First-principles data

crystal	space group	system	theory	result
NbAgCo3Ni	R3m	+1.5% (0001) biaxial strain	DFT (r2SCAN)	DOS near EF (about ±0.2 eV) 0.866 states/eV per atom; near-EF spin polarization -36.28 %; maximum atom-resolved spin moment 1.688 Bohr magnetons; E(ε) − E(0) 7.153 meV atom⁻¹; avg. in-plane stress (+ = tension) 5.702 GPa
Au2AgZn4	R-3m	-	hybrid DFT (HSE06)	DOS near EF (about ±0.2 eV) 0.236 states/eV per atom
Nb5Mo	Cmmm	-	revTPSS	DOS near EF (about ±0.2 eV) 1.226 states/eV per atom
Ta4W	R-3m	uniaxial strain ε = -4.5% along [11-20]	DFT (PBEsol)	DOS near EF (about ±0.2 eV) 1.021 states/eV per atom; E(ε) − E(0) 21.21 meV atom⁻¹; σ (uniaxial, tension positive) -8.421 GPa
C49 hafnium digermanide	-	+1.5% (001) biaxial strain	hybrid DFT (HSE06)	DOS near EF (about ±0.2 eV) 0.246 states/eV per atom; E(ε) − E(0) 5.229 meV atom⁻¹; avg. in-plane stress (+ = tension) 3.222 GPa
WNi3	I4/mmm	-	vdW-DF2	DOS near EF (about ±0.2 eV) 0.803 states/eV per atom; mean carrier speed at the Fermi energy 2.823 10⁵ m/s
CoNiCuSn2	P3m1	at the lattice parameters of CoNiCuAl2	hybrid DFT (HSE06)	DOS near EF (about ±0.2 eV) 0.307 states/eV per atom
Ca4Pt	P2/m	-	DFT (r2SCAN)	DOS near EF (about ±0.2 eV) 0.651 states/eV per atom; Voigt–Reuss–Hill shear modulus 6.90 GPa; Young's modulus (Voigt–Reuss–Hill average) 18.53 GPa; Poisson's ratio (Voigt–Reuss–Hill average) 0.343; vL (polycrystal) 3.006 km/s; transverse acoustic velocity vT in polycrystalline form 1.469 km/s
MoSi4C5	P3m1	-	DFT (r2SCAN)	DOS near EF (about ±0.2 eV) 0.145 states/eV per atom
HfPtNiZn	F-43m	+1% (111) biaxial strain	HSE12+SOC	DOS near EF (about ±0.2 eV) 0.415 states/eV per atom; mean carrier speed at the Fermi energy 6.655 10⁵ m/s; E(ε) − E(0) 2.596 meV atom⁻¹; avg. in-plane stress (+ = tension) 2.725 GPa
CoFeSb	P4/nmm	-	r²SCAN+rVV10	DOS near EF (about ±0.2 eV) 0.338 states/eV per atom; near-EF spin polarization -7.54 %; maximum atom-resolved spin moment 2.922 Bohr magnetons
platinum diantimonide	Fm-3m	-	DFT (PBEsol)	DOS near EF (about ±0.2 eV) 0.325 states/eV per atom
ScCu4Cd	F-43m	+1.2% (110) biaxial strain	hybrid DFT (HSE06)	DOS near EF (about ±0.2 eV) 0.381 states/eV per atom; E(ε) − E(0) 2.589 meV atom⁻¹; avg. in-plane stress (+ = tension) 2.341 GPa
Ni2CuSi	I4/mmm	-	hybrid DFT (HSE06)	DOS near EF (about ±0.2 eV) 0.343 states/eV per atom; mean carrier speed at the Fermi energy 7.438 10⁵ m/s
HfPdGe	P6_3mc	-	MS2	DOS near EF (about ±0.2 eV) 0.263 states/eV per atom
Fe3Al2Pb	P-3m1	-	DFT (PBEsol)	DOS near EF (about ±0.2 eV) 1.042 states/eV per atom; near-EF spin polarization -56.61 %; Voigt–Reuss–Hill shear modulus 82.90 GPa; Young's modulus (Voigt–Reuss–Hill average) 214.4 GPa; elastic constant C11 302.2 GPa; elastic constant C12 115.8 GPa